DFT results

FNO₄Zr₃ [Amm2] was studied in DFT (r2SCAN), where its E_f equals -3.24 eV atom⁻¹. Within DFT (r2SCAN), Fe₅Si [P6₃/mmc] is found to have an E_f of -0.07 eV atom⁻¹. Within DFT (r2SCAN), FeRuY₂ [I4/mmm] is found to have an E_f of -0.05 eV atom⁻¹. Within r²SCAN+U, F₈Mn₃ [P2₁/c] is found to have an E_f of -2.81 eV atom⁻¹. Within DFT (r2SCAN), Pt₂ScTi [P-1] is found to have an E_f of -1.17 eV atom⁻¹. Within DFT (r2SCAN), Al₃Cu₃Ni₂S₈ [P1] is found to have an E_f of -0.82 eV atom⁻¹. NaCrTiO4 [Pnma] was studied in r²SCAN+U, where its E_f equals -2.73 eV atom⁻¹. Within DFT (r2SCAN), Ir₃PaPtSb₃Sc₃Te [R3m] is found to have an E_f of -1.06 eV atom⁻¹. FePdW₂ [P-1] was studied in DFT (r2SCAN), where its E_f equals -0.03 eV atom⁻¹. Ca₂Fe₂NaNb₂O₁₂Y [Cc] was studied in r²SCANh, where its E_f equals -2.83 eV atom⁻¹. Within DFT (r2SCAN), CuSiV [P6₃/mmc] is found to have an E_f of -0.26 eV atom⁻¹. Within r²SCAN+rVV10, BiO₆Sc₃ [Pmc2₁] is found to have an E_f of -3.19 eV atom⁻¹.